- Bi2Sc2Se3Te3 in Cm: PBE+D3(BJ) volume 28.5 Å³/atom
- Ga3InTe2Se2 in P3m1, +1% uniaxial strain along [0001]: PBE+D3(BJ) volume 28.4 Å³/atom
- Ru2SrBaO6 in Fm-3m: MACE-MPA-0 (machine-learned potential) volume 13.0 Å³/atom
- HfZrO4 in P-4m2: LDA volume 10.7 Å³/atom
- SnCs4PI3 in P-6m2: GGA-PBE volume 58.6 Å³/atom
- CaB2MnO6 in R-3: PBE+U volume 10.4 Å³/atom
- FeYCa3O6 in R-3c: PBE+U volume 13.1 Å³/atom
- PbSi3CGe3 in R3m: r²SCAN volume 20.1 Å³/atom
- Pb2TiBeSr in P4/nmm: PET-OMat-S (machine-learned potential) volume 24.9 Å³/atom
- KLaHfTiO6 in F-43m, at 6 GPa: SevenNet-l3i5 (machine-learned potential) volume 12.7 Å³/atom
- Nb2BiKO6 in P4/mmm, at 5 GPa: PET-MAD-S 1.6 (machine-learned potential) volume 12.7 Å³/atom
- CuAu-I-type Ga2AsSb, Pm order with 67% unlike pairs: GGA-PBE volume 26.8 Å³/atom